cubic intermetallic Li2PtIn (space group F-43m) / r2SCAN / ratio of the second-greatest to the greatest of the three principal plasma energies 1 / share of sunlight that a flat surface absorbs 22 % / transmittance of daylight through a film 10 nm thick 50 % / plasmonic quality −ε1/ε2 at 532 nm 1.85 / reflectance at 532 nm 75 % / contrast of the reflectance between polarisations at 532 nm 0 points
BaP2 (space group P21/c) / perturbation theory (r2SCAN) / electronic permittivity, as AMSET was given it 9.5